Computed values

DFT (PBE) predicts that Ba₂ClP [R3̄m] (+1.5% uniaxial strain along [1-100]) has a strain energy E_s of 1.171 meV/atom and a uniaxial tensile stress (negative in compression) of 0.683 GPa. DFT (PBEsol) predicts that CdO₇Zn₆ [R3m] has a ΔE_f of -1.38 eV/atom.